Task: estimate the DFT (r2SCAN) result for rhombohedral MnSn₃Se₄ (manganese tin selenide) (R3).
Answer: density 5.55 g/cm³, energy above competing phases 150 meV/atom and cohesive energy 3.32 eV/atom

Q: What does DFT-PBEsol give for rhombohedral Li₃Sc₂V₂C (lithium scandium vanadium carbide) (R3̄m)?
A: The density is 2.70 g/cm³ and the states at Fermi level is 0.86 per eV per atom.

Task: estimate the DFT (r2SCAN) result for CoWN2 (P63/mmc).
Answer: density 11.60 g/cm³, energy above competing phases 117 meV/atom, cohesive energy 5.80 eV/atom and states at Fermi level 0.03 per eV per atom

Q: What does DFT (r2SCAN) give for trigonal Ce₂SbH₃ (P3̄m1)?
A: The density is 6.33 g/cm³, the energy above competing phases is 29 meV/atom and the cohesive energy is 3.79 eV/atom.

Q: What does DFT-PBE give for hexagonal TiPtGa intermetallic (P6₃/mmc)?
A: The density is 11.15 g/cm³, the energy above competing phases is -102 meV/atom, the cohesive energy is 5.30 eV/atom and the states at Fermi level is 0.60 per eV per atom.

Task: estimate the r²SCAN+rVV10 result for tetragonal FeBr₂F (P4₂/mmc).
Answer: density 4.39 g/cm³, energy above competing phases 31 meV/atom and cohesive energy 3.49 eV/atom

Task: estimate the r²SCAN+rVV10 result for triclinic Ni₅V₂O₁₂ (nickel vanadium oxide) (P1̄).
Answer: density 4.96 g/cm³ and cohesive energy 5.19 eV/atom

Q: What does DFT (r2SCAN) give for monoclinic LaPt₂Ge₂ (lanthanum platinum germanide) (P2₁/c)?
A: The density is 11.47 g/cm³, the energy above competing phases is -69 meV/atom, the cohesive energy is 5.66 eV/atom and the states at Fermi level is 0.38 per eV per atom.

Q: What does DFT (r2SCAN) give for rhombohedral LiDyS₂ (lithium dysprosium sulfide) (R3̄m)?
A: The density is 4.77 g/cm³ and the energy above competing phases is -53 meV/atom.

Task: estimate the DFT (r2SCAN) result for hexagonal LiBaVO₄ (lithium barium vanadium oxide) (P6₃).
Answer: density 4.00 g/cm³, energy above competing phases 36 meV/atom and cohesive energy 5.69 eV/atom

Task: estimate the DFT (r2SCAN) result for Ti2NbZnAl6 (Cmmm) (no spin).
Answer: density 4.44 g/cm³, cohesive energy 4.29 eV/atom and states at Fermi level 0.416 per eV per atom

Task: estimate the r²SCAN+rVV10 result for tetragonal silver antimony telluride (I4̄2d).
Answer: density 5.53 g/cm³ and cohesive energy 2.64 eV/atom
Measurements on AgSbTe2 (Fm-3m) find a density of 7.12 g/cm³ (X-ray density).